Computed values

crystal & case & functional & remark & min E$_{seg}$ vs. substitutional solute in bulk CuAl$_2$ (E$_{seg}$ < 0: segregation favored) [eV] \\
\hline
W substituting for Cu at the coincidence interface of Al-terminated θ-CuAl2(001) with TiN(001) & one solute atom per 0.72 nm², matched at 1:4 surface cells, rotated by 0°, TiN strained by 0.3% and 0.3% & RPBE & not checked against measurements; an idealized interface, with no sites tried inside the TiN & -0.75 \\